With DFT (r2SCAN), we obtain for Si on Ga's site at the extrinsic stacking fault on (0001) in GaN (space group P63mc) (charge +1) (remark: not checked against measurements) a dopant segregation energy at the site closest to the fault plane, taken from the side of the polar fault with the lower dopant energy, negative values meaning segregation is favored of 0.094 eV and a dopant segregation energy at the most favorable site near the fault, taken from the side of the polar fault with the lower dopant energy, negative values meaning segregation is favored of 0.008 eV.

Calculations on zinc on the copper sublattice at the γ_us configuration for (111) slip by 1/6[11-2] in cubic Cu (space group Fm-3m) with DFT (r2SCAN) (remark: not checked against measurements) yield a segregation energy at the site closest to the fault plane (negative = bound) of -0.029 eV and a Δγ per 1% of sites (dilute random solution estimate) of -1.4 mJ/m².

Calculations on Sc solute atom at an Zn lattice site near the I2 SF on (0001) of hexagonal ZnO (space group P6_3mc) (charge +1) with HSE06 on r2SCAN geometries (remark: not checked against measurements) yield a dopant segregation energy at the site closest to the fault plane, taken from the side of the polar fault with the lower dopant energy, negative values meaning segregation is favored of 0.140 eV and a dopant segregation energy at the most favorable site near the fault, taken from the side of the polar fault with the lower dopant energy, negative values meaning segregation is favored of -0.007 eV.

With DFT (r2SCAN), we obtain for substitutional Sc on the Al sublattice at an anti-phase boundary on (112) in cubic AlRu (space group Pm-3m) (with a shift of 1/2[11-1], after sliding sideways from the ideal structure) (remark: not checked against measurements) a segregation energy at the site closest to the fault plane (negative = bound) of -0.272 eV.

With r2SCAN (VASP), we obtain for Te substituting for P at an intrinsic stacking fault (ISF) on (111) in cubic GaP (space group F-43m) (charge +1) (remark: not checked against measurements; uncertain by about 0.005 eV from the potential step across the fault) a dopant segregation energy at the site closest to the fault plane, taken from the side of the polar fault with the lower dopant energy, negative values meaning segregation is favored of -0.048 eV.

With PBEsol on r2SCAN geometries, we obtain for Ga substituting for Pt at an intrinsic stacking fault (ISF) on (111) in cubic Pt (space group Fm-3m) (remark: not checked against measurements) a segregation energy at the site closest to the fault plane (negative = bound) of -0.026 eV and a ΔE_seg (most favorable site near the fault, negative = segregation favored) of -0.039 eV.

Calculations on Sn_Si at a triple Shockley stacking fault (3SSF) of type (5,3) on (0001) in hexagonal SiC (space group P6_3mc) (4H polytype, Zhdanov numbers counted towards the Si face, charge 0) with PBEsol on rescaled r2SCAN geometries (VASP) (remark: not checked against measurements) yield a stacking-fault segregation energy (site closest to the fault plane, bulk h-site reference, negative if favorable) of 0.040 eV and a segregation energy at the most stable site near the fault (relative to the bulk hexagonal site, negative if bound) of -0.002 eV.

Calculations on substitutional Ni on the Al sublattice at an anti-phase boundary on (112) in cubic AlNi (space group Pm-3m) (with a shift of 1/2[11-1]) with DFT (r2SCAN) (remark: not checked against measurements) yield a segregation energy at the site closest to the fault plane (negative = bound) of -0.598 eV.

With HSE06 on r2SCAN geometries, we obtain for interstitial hydrogen atom at an I₁-type stacking fault on (0001) in hexagonal AlN (space group P6_3mc) (charge +1) (remark: not checked against measurements) a minimum segregation energy over sites in the planar fault, for the side of the polar fault on which the defect has the lower energy, negative if bound to the fault of 0.011 eV and a dopant segregation energy at the most favorable site near the fault, taken from the side of the polar fault with the lower dopant energy, negative values meaning segregation is favored of -0.031 eV.

Calculations on P substituting for Sb at an intrinsic stacking fault (ISF) on (111) in cubic InSb (space group F-43m) (charge 0) with HSE06 on r2SCAN geometries (VASP) (remark: not checked against measurements) yield a segregation energy at the site closest to the fault plane (negative = bound) of 0.011 eV and a ΔE_seg (most favorable site near the fault, negative = segregation favored) of 0.008 eV.

Calculations on Sc solute atom at an Re lattice site near the I2 SF on (0001) of hexagonal Re (space group P6_3/mmc) with RPBE on r2SCAN geometries (remark: not checked against measurements) yield a segregation energy at the site closest to the fault plane (negative = bound) of -0.645 eV.

With HSE06 on r2SCAN geometries (VASP), we obtain for Ge_As at the (111) CTB in cubic BAs (space group F-43m) (a rotation twin, charge -1) (remark: not checked against measurements; uncertain by about 0.005 eV from the potential step across the fault) a dopant segregation energy at the site closest to the fault plane, taken from the side of the polar fault with the lower dopant energy, negative values meaning segregation is favored of -0.020 eV.

With BEEF-vdW on rescaled rev-vdW-DF2 geometries, we obtain for Sb in place of one Si atom 1.5 Å below the Si-terminated IrSi(011) surface (axes b < a < c) (remark: the same calculation in rev-vdW-DF2 missed its lab check on pure metals; metastable, as the impurity lies lower away from the site; reference state: a whole plane shifted sideways, so it may depend on the slab's size) a segregation energy relative to the equivalent site 4.5 Å below the surface (negative if this site is favored) of 0.11 eV.

With PBEsol on r2SCAN geometries, we obtain for Co on Zn's site at the coherent twin boundary on (111) in ZnSe (space group F-43m) (a rotation twin, charge 0) (remark: not checked against measurements) a segregation energy at the site closest to the fault plane (negative = bound) of 0.025 eV and a ΔE_seg (most favorable site near the fault, negative = segregation favored) of 0.001 eV.

With RPBE on rescaled rev-vdW-DF2 geometries, we obtain for O in place of one Ta atom 0.9 Å below the N-terminated ε-TaN(10-11) surface (O relaxes off the site) (remark: the same calculation in rev-vdW-DF2 missed its lab check on pure metals; a host atom moved far off its site; metastable, as the impurity lies over 1 eV lower away from the site; reference state: metastable, as the impurity lies over 1 eV lower away from the site) a segregation energy relative to the equivalent site 3.3 Å below the surface (negative if this site is favored) of -1.91 eV.

Calculations on Ag in place of one Co atom 3.0 Å below the Co/Si-terminated CoSi(100) surface with BEEF-vdW on rescaled rev-vdW-DF2 geometries (remark: the same calculation in rev-vdW-DF2 missed its lab check on pure metals) yield a segregation energy relative to the equivalent site 4.3 Å below the surface (negative if this site is favored) of -0.26 eV.